Computed values

bare Ir(111) slab, O atom (in Cl3OW; bonded to W, and to Ir of the surface) of reacted WOCl4 (split into Cl3OW (on Ir) and Cl (on Ir)), at a coverage of 0.98/nm² by r²SCAN+rVV10 (remark: other products may be lower) → d(O–W) 1.78 Å, d(O–Ir_surf) 2.08 Å, height above the topmost non-hydrogen atom of the adsorbate-free surface 2.1 Å